Computed values

amorphous InGaZnO4, Ga atom (bonded to 4 O; 3.67 Å from the defect) at interstitial H (charge -1; as H on metal; nearest metals Zn at 1.7 Å, In at 1.9 Å, Zn at 2.7 Å, In at 2.9 Å and Ga at 3.3 Å); DFT-r2SCAN (remark: not checked against measurements; a learned potential made the glass; usually not the lowest form at this charge; includes a lasting rearrangement of the glass; without the cell's charged background, about 0.2 eV higher per unit of positive charge; with the core hole its sign may differ); ΔEB(Ga 1s, initial state) with respect to the pristine-film Ga average: -0.25 eV; defect-induced initial-state shift in the Ga 1s binding energy of the same atom: -0.49 eV
amorphous In-Ga-O with In:Ga = 1:1, Ga atom (bonded to 4 O; 3.12 Å from the defect) at an O vacancy holding two H (charge 0; as two H on metals; the missing O was bonded to 2 In and 1 Ga; nearest metals Ga at 1.9 Å, In at 2.1 Å, In at 2.2 Å, Ga at 3.6 Å and In at 3.7 Å); DFT-r2SCAN (remark: not checked against measurements; a learned potential made the glass; with the core hole its sign may differ); ΔEB(Ga 1s, initial state) with respect to the pristine-film Ga average: -0.30 eV; defect-induced initial-state shift in the Ga 1s binding energy of the same atom: -0.06 eV
amorphous phase of In-Ga-Zn-O with 1:3:2 cation stoichiometry, Ga atom (bonded to 6 O; to 4 O without the defect; 3.89 Å from the defect) at an O vacancy (charge +2; the missing O was bonded to 1 In, 1 Ga and 1 Zn; nearest metals In at 2.2 Å, Ga at 2.5 Å, Zn at 2.7 Å, Zn at 3.0 Å and Ga at 3.8 Å); DFT-r2SCAN (remark: not checked against measurements; a learned potential made the glass; includes a lasting rearrangement of the glass; without the cell's charged background, about 0.2 eV higher per unit of positive charge; with the core hole its sign may differ); ΔEB(Ga 1s, initial state) with respect to the pristine-film Ga average: -0.25 eV; defect-induced initial-state shift in the Ga 1s binding energy of the same atom: -0.08 eV
amorphous Ga2O3, Ga atom (bonded to 5 O; 3.94 Å from the defect) at an O vacancy (charge 0; the missing O was bonded to 3 Ga; nearest metals Ga at 1.3 Å, Ga at 1.7 Å, Ga at 2.4 Å, Ga at 3.3 Å and Ga at 3.7 Å); DFT-r2SCAN (remark: not checked against measurements; a learned potential made the glass; with the core hole its sign may differ); ΔEB(Ga 1s, initial state) with respect to the pristine-film Ga average: -0.07 eV; defect-induced initial-state shift in the Ga 1s binding energy of the same atom: 0.10 eV
amorphous phase of In-Ga-Zn-O with 1:2:1 cation stoichiometry, Ga atom (bonded to 4 O; 2.64 Å from the defect) at an O vacancy (charge +2; the missing O was bonded to 2 In and 1 Ga; nearest metals In at 2.4 Å, Ga at 2.6 Å, Ga at 2.8 Å, In at 3.0 Å and Ga at 3.2 Å); DFT-r2SCAN (remark: not checked against measurements; a learned potential made the glass; without the cell's charged background, about 0.2 eV higher per unit of positive charge; with the core hole its sign may differ); ΔEB(Ga 1s, initial state) with respect to the pristine-film Ga average: -0.05 eV; defect-induced initial-state shift in the Ga 1s binding energy of the same atom: 0.21 eV
amorphous In-Ga-O with In:Ga = 1:5, Ga atom (bonded to 5 O; 3.88 Å from the defect) at an O vacancy (charge +2; the missing O was bonded to 3 Ga; nearest metals Ga at 2.0 Å, Ga at 2.1 Å, Ga at 2.5 Å, In at 3.0 Å and Ga at 3.3 Å); DFT-r2SCAN (remark: not checked against measurements; a learned potential made the glass; without the cell's charged background, about 0.2 eV higher per unit of positive charge; with the core hole its sign may differ); ΔEB(Ga 1s, initial state) with respect to the pristine-film Ga average: 0.31 eV; defect-induced initial-state shift in the Ga 1s binding energy of the same atom: -0.04 eV
amorphous phase of In-Ga-Zn-O with 3:2:1 cation stoichiometry, Ga atom (bonded to 5 O; 3.93 Å from the defect) at an O vacancy (charge +2; the missing O was bonded to 4 In; nearest metals In at 2.4 Å, In at 2.6 Å, In at 2.6 Å, In at 2.7 Å and Ga at 3.8 Å); DFT-r2SCAN (remark: not checked against measurements; a learned potential made the glass; without the cell's charged background, about 0.2 eV higher per unit of positive charge; with the core hole its sign may differ); ΔEB(Ga 1s, initial state) with respect to the pristine-film Ga average: -0.11 eV; defect-induced initial-state shift in the Ga 1s binding energy of the same atom: -0.02 eV
amorphous Ga-Zn-O with Ga:Zn = 2:1, Ga atom (bonded to 5 O; 3.57 Å from the defect) at interstitial H (charge -1; as a hydroxyl; nearest metals Ga at 2.5 Å, Ga at 2.5 Å, Zn at 2.9 Å, Ga at 3.0 Å and Ga at 3.2 Å); DFT-r2SCAN (remark: not checked against measurements; a learned potential made the glass; metals trap two of the electrons, and in HSE06 such forms are almost never as stable as charge +1; includes a lasting rearrangement of the glass; without the cell's charged background, about 0.2 eV higher per unit of positive charge; with the core hole its sign may differ); ΔEB(Ga 1s, initial state) with respect to the pristine-film Ga average: -0.28 eV; defect-induced initial-state shift in the Ga 1s binding energy of the same atom: 0.14 eV